DFT results

formula, symmetry, functional, mean radius of the first coordination shell around the phosphorus site [Å]
K2P4S7, C2/c, r²SCAN, 2.281
In6GaAlP8, Pm, GGA-PBEsol, 2.499
Bi2ScNaP2, Pm, GGA-PBE, 3.145
AlBP2, Cm, GGA-PBEsol, 1.894